Simulation summary

According to RPBE//r2SCAN+rVV10, the reaction OH(surface) + HF(g) → F(surface) + H2O(g) on hydroxylated monoclinic HfO2(001), with 7.6 bridging OH per nm², after replacing 5.7 OH per nm² by F (1.05 nm² cell) (remark: not checked against measurements) has a mean reaction energy (from zero up to this coverage) of -0.50 eV and a mean reaction energy (from 3.8 per nm² up to this coverage) of -0.39 eV.
At the rev-vdW-DF2//r2SCAN+rVV10 level, the reaction HF(g) → HF(surface, split or whole) on hydroxylated wz-ZnO(0001) with a bridging OH density of 5.6 nm⁻², after HF adsorption to 5.5 nm⁻² (1.08 nm² cell) (remark: not checked against measurements; a rebuilt layer, which a real surface needn't reach; the polar slab has an unscreened field) shows a mean reaction energy (from zero up to this coverage) of -1.49 eV and a mean reaction energy (from 3.7 per nm² up to this coverage) of -1.38 eV.
According to RPBE//r2SCAN+rVV10, the reaction Br(g) → Br(surface) on Al(111) slab, initially bare, with Br surface coverage of 3.6 atoms per square nanometre (0.83 nm² cell) (remark: r2SCAN+rVV10 missed its lab check) has a mean reaction energy (from zero up to this coverage) of -2.53 eV.
At the rev-vdW-DF2//r2SCAN+rVV10 level, the reaction N(surface) + 3 HF(g) → 3 F(surface) + NH3(g) on initially bare AlN(10-10) after substitution of 4.3 N per nm², each by 3 F (0.93 nm² cell) (remark: not checked against measurements; a rebuilt layer, which a real surface needn't reach) shows a mean reaction energy (from zero up to this coverage) of -5.22 eV and a mean reaction energy (from 3.2 per nm² up to this coverage) of -3.77 eV.
At the RPBE//r2SCAN+rVV10 level, the reaction Cl(surface) + 1/2 F2(g) → F(surface) + 1/2 Cl2(g) on Si0.5Ge0.5(100)-(2×1), initially with one Cl on each dimer atom, in which 6.5 Cl per nm² have been swapped for F (1.23 nm² cell) (remark: r2SCAN+rVV10 missed its lab check on metals; a rebuilt layer, which a real surface needn't reach; one random arrangement of the alloy) shows a mean reaction energy (from zero up to this coverage) of -2.01 eV.
According to r2SCAN+rVV10, the reaction OH(surface) + HCl(g) → Cl(surface) + H2O(g) on β-Si3N4(0001) with surface densities of 6.0 nm⁻² OH and 6.0 nm⁻² NH, following replacement of 4.0 nm⁻² OH with Cl (1.50 nm² cell) (remark: not checked against measurements; the starting surface has a lower form) has a mean reaction energy (from zero up to this coverage) of 0.26 eV and a mean reaction energy (from 2.0 per nm² up to this coverage) of 0.26 eV.
According to r2SCAN+rVV10, the reaction S(surface) + H2O(g) → O(surface) + H2S(g) on ML-MoS2 with a substitutional O density of 2.9 nm⁻² on S sites (1.40 nm² cell) (remark: not checked against measurements) has a mean reaction energy (from zero up to this coverage) of 1.16 eV and a mean reaction energy (from 0.7 per nm² up to this coverage) of 1.18 eV.
At the RPBE//r2SCAN+rVV10 level, the reaction HF(g) → HF(surface, split or whole) on Si(100)-(2×1), with one H on each dimer atom, after adsorbing 0.8 HF per nm² (1.18 nm² cell) (remark: r2SCAN+rVV10 missed its lab check on metals; a rebuilt layer, which a real surface needn't reach) shows a mean reaction energy (from zero up to this coverage) of -0.74 eV.
According to RPBE//r2SCAN+rVV10, the reaction OH(surface) + HCl(g) → Cl(surface) + H2O(g) on α-cristobalite SiO2(101) with 4.9 single silanols per nm², in which 3.7 OH per nm² have been replaced by Cl (1.63 nm² cell) (remark: not checked against measurements) has a mean reaction energy (from zero up to this coverage) of 0.15 eV and a mean reaction energy (from 2.5 per nm² up to this coverage) of 0.18 eV.
At the rev-vdW-DF2//r2SCAN+rVV10 level, the reaction HF(g) → HF(surface, split or whole) on hydroxylated anatase TiO2(001) with 4.7 × 10¹⁴ terminal OH cm⁻² and 6.2 × 10¹⁴ adsorbed HF cm⁻² (1.28 nm² cell) (remark: not checked against measurements; a rebuilt layer, which a real surface needn't reach) shows a mean reaction energy (from zero up to this coverage) of -1.11 eV and a mean reaction energy (from 4.7 per nm² up to this coverage) of -1.06 eV.
According to RPBE//r2SCAN+rVV10, the reaction F(g) → F(surface) on initially bare diamond(100), with symmetric dimers (2×1), after adsorbing 19.8 F per nm² (1.01 nm² cell) (remark: r2SCAN+rVV10 missed its lab check on metals; a rebuilt layer, which a real surface needn't reach; r2SCAN+rVV10's magnetism here may be an artefact; this coverage is unstable against its neighbours, or a lower structure was missed) has a mean reaction energy (from zero up to this coverage) of -3.58 eV.
According to r2SCAN+rVV10, the reaction S(g) → S(surface) on Cu(110) slab, initially bare, with S surface coverage of 2.8 atoms per square nanometre (0.72 nm² cell) (remark: this method missed its lab check) has a mean reaction energy (from zero up to this coverage) of -5.22 eV.
At the RPBE//r2SCAN+rVV10 level, the reaction 1/2 N2(g) → N(surface) on Mo(100) slab, initially bare, with N surface coverage of 1.3 atoms per square nanometre (0.79 nm² cell) (remark: r2SCAN+rVV10 missed its lab check; r2SCAN+rVV10's magnetism here may be an artefact) shows a mean reaction energy (from zero up to this coverage) of -1.91 eV.
At the r2SCAN+rVV10 level, the reaction NH3(g) → N(surface) + 3/2 H2(g) on NiAl(110) surface carrying 17.3 adsorbed nitrogen atoms per nm², with no adsorbates beforehand (0.92 nm² cell) (remark: this method missed its lab check; a rebuilt layer, which a real surface needn't reach) shows a mean reaction energy (from zero up to this coverage) of 0.40 eV.
According to rev-vdW-DF2//r2SCAN+rVV10, the reaction NH3(g) → N(surface) + 3/2 H2(g) on initially bare Ni(100), after adsorbing 16.7 N per nm² (0.96 nm² cell) (remark: r2SCAN+rVV10 missed its lab check; a rebuilt layer, which a real surface needn't reach; its electronic state is in doubt) has a mean reaction energy (from zero up to this coverage) of 0.48 eV.
At the RPBE//r2SCAN+rVV10 level, the reaction N(g) → N(surface) on initially bare Ru(0001), after adsorbing 11.9 N per nm² (0.76 nm² cell) (remark: r2SCAN+rVV10 missed its lab check; a rebuilt layer, which a real surface needn't reach) shows a mean reaction energy (from zero up to this coverage) of -4.87 eV.
At the RPBE//r2SCAN+rVV10 level, the reaction HCl(g) → Cl(surface) + 1/2 H2(g) on Ag(100) slab, initially bare, with Cl surface coverage of 6.0 atoms per square nanometre (1.33 nm² cell) (remark: r2SCAN+rVV10 missed its lab check) shows a mean reaction energy (from zero up to this coverage) of -0.42 eV.
According to HSE06//r2SCAN+rVV10, the reaction 1/2 F2(g) → F(surface) on initially bare Ge(100), with buckled dimers (p(2×2)), after adsorbing 1.6 F per nm² (1.28 nm² cell) (remark: r2SCAN+rVV10 missed its lab check on metals) has a mean reaction energy (from zero up to this coverage) of -3.71 eV.
According to rev-vdW-DF2//r2SCAN+rVV10, the reaction Cl(g) → Cl(surface) on InP(110) surface carrying 10.9 adsorbed chlorine atoms per nm², with no adsorbates beforehand (1.47 nm² cell) (remark: r2SCAN+rVV10 missed its lab check on metals; a rebuilt layer, which a real surface needn't reach) has a mean reaction energy (from zero up to this coverage) of -3.00 eV.
At the RPBE//r2SCAN+rVV10 level, the reaction HF(g) → HF(surface, split or whole) on initially bare monoclinic ZrO2(-111), after adsorbing 0.8 HF per nm² (1.33 nm² cell) (remark: not checked against measurements) shows a mean reaction energy (from zero up to this coverage) of -1.34 eV.
At the HSE06//r2SCAN+rVV10 level, the reaction H(g) → H(surface) on restructured clean β-Ga2O3(010) after a surface hydrogen uptake of 2.9 atoms nm⁻² (1.37 nm² cell) (remark: not checked against measurements; a rebuilt layer, which a real surface needn't reach) shows a mean reaction energy (from zero up to this coverage) of -2.90 eV.